Calculated properties

compound & case & method & remark & lattice thermal conductivity at 300 K (with only the defect's mass change) [W/(m K)] \\
\hline
4H-SiC & Au$_{\mathrm{Si}}$, 4H, Si(h) site, charge state -1, 2 unpaired electrons, free-carrier scattering neglected, defect concentration 1×10²⁰ cm⁻³, directionally averaged & PBEsol (partly with r2SCAN force constants) + T-matrix and Boltzmann transport & the same calculation in r2SCAN missed its lab check on dopants that give free carriers; leaves out scattering by the defect's spin or reorientation; from a small supercell, whose images affect the defect strongly; rough, as its distortion may be an artifact of one k-point; the force constants are rough; sensitive to a small gap between the defect's levels & 130 \\